| Compound | Functional | Remark | Harmonic specific heat at 100 K [kJ/(kg K)] | Harmonic specific heat at 150 K [kJ/(kg K)] | Harmonic specific heat at 200 K [kJ/(kg K)] | Harmonic specific heat at 250 K [kJ/(kg K)] | Harmonic specific heat at 300 K [kJ/(kg K)] | Harmonic specific heat at 400 K [kJ/(kg K)] |
|---|---|---|---|---|---|---|---|---|
| a-Ge31Sb33Te36 | r2SCAN+rVV10 | a learned potential made the glass | 0.181 | 0.204 | 0.214 | 0.220 | 0.222 | 0.225 |